Calculations on TiMo3N4 in C2/m with PET-OMAD-S (machine-learned potential) yield a heat of formation of -0.91 eV/atom.
Calculations on PtPdGe in I-4m2 with PET-OMat-S (machine-learned potential) yield a heat of formation of -0.44 eV/atom.
Calculations on PdO2 (palladium(IV) oxide) in Fm-3m, #225 with DFT-PBEsol yield a heat of formation of -0.20 eV/atom.
With DFT-PBEsol, we obtain for AgPtTi2 in P4/mmm, #123 a heat of formation of -0.43 eV/atom.
Calculations on AlHf2B2 in Cmmm, #65 with DFT-r2SCAN (remark: doubtful: it includes the strain energy of another functional's geometry) yield a heat of formation of -0.76 eV/atom.
With RPBE, we obtain for ordered Zr0.5Ti0.5N in P2/m, #10 (remark: doubtful: it includes the strain energy of another functional's geometry) a heat of formation of -1.51 eV/atom.
Calculations on AgIr in P-6m2, #187 with PET-OMat-S (machine-learned potential) yield a heat of formation of 0.36 eV/atom.
Calculations on ordered Sn0.5Ge0.5S in Pmc2_1, #26 with r2SCAN+rVV10 (remark: doubtful: it includes the strain energy of another functional's geometry) yield a heat of formation of -0.43 eV/atom.
Calculations on CsLiMoO4 (caesium lithium molybdate) in F-43m, #216 with DFT-r2SCAN yield a heat of formation of -2.32 eV/atom.
Calculations on ordered Cd0.5Hg0.5S in F-43m, #216 with AM05 yield a heat of formation of -0.53 eV/atom.
With WC, we obtain for GeSi13 in Cm (remark: doubtful: it includes the strain energy of another functional's geometry) a heat of formation of 0.00 eV/atom.
With PW91, we obtain for Zn7GeO8 in Cm, #8 (remark: doubtful: it includes the strain energy of another functional's geometry) a heat of formation of -1.26 eV/atom.
With SevenNet-0 (machine-learned potential), we obtain for Nb2LiCsO6 in R32, #155 a heat of formation of -2.26 eV/atom.
With DFT-PBE, we obtain for Au2MgSiO4 in P-3m1, #164 a heat of formation of -1.22 eV/atom.
Calculations on Ba3Fe3In2 in P63/mmc with DFT-PBE yield a heat of formation of 0.12 eV/atom.
With SevenNet-0 (machine-learned potential), we obtain for KCuH2O2 in Pm a heat of formation of -0.94 eV/atom.
Calculations on Al2SrB2S7 in R32, #155 with PW91 yield a heat of formation of -0.93 eV/atom.
Calculations on ordered PbS0.5Te0.5 in P4/mmm, #123 with DFT-PBE (remark: doubtful: it includes the strain energy of another functional's geometry) yield a heat of formation of -0.39 eV/atom.
With r2SCAN+D3(BJ), we obtain for ordered In0.5Ga0.5Te in R3m, #160 (remark: doubtful: it includes the strain energy of another functional's geometry) a heat of formation of -0.41 eV/atom.
Calculations on WKO3 in Pm-3m, #221 with DFT-r2SCAN yield a heat of formation of -2.33 eV/atom.
With DFT (LDA), we obtain for LaCu3S3 in R-3 (remark: doubtful: it includes the strain energy of another functional's geometry) a heat of formation of -1.00 eV/atom.
With PET-OMAD-S+D3(BJ) (machine-learned potential), we obtain for ZnGeN2 (zinc germanium dinitride) in R-3m, #166 a heat of formation of -0.06 eV/atom.
With DFT-PBEsol, we obtain for AgAuO in Cmme a heat of formation of 0.00 eV/atom.
Calculations on Pb2BiTaO6 in R-3 with DFT (LDA) yield a heat of formation of -2.10 eV/atom.